Calculated properties

crystal	method	remark	SD over sites of the filled KS defect level, q = 0 [eV]
oxygen vacancy (V_O) in amorphous InGaZnO4 quenched at 3 K/ps	HSE06 hybrid DFT	a learned potential made the glass; probably too shallow; leaves out levels buried in the valence band; some of its traps are shallow in r2SCAN, and may ionise in a larger cell	0.38